Simulation summary

When Ag2LaCaAs2 (#164) (using the CaLaPd2As2 cell parameters) is calculated with HSE06 hybrid DFT, the density of states within about 0.2 eV of the Fermi level is 0.270 states/eV per atom.

When InSc2N3 (#71) (uniaxially strained by +1% along [100]) is calculated with r2SCAN meta-GGA, the longest distance from Sc to its first shell of neighbours is 2.296 Å and the mean transverse strain is -0.204 %.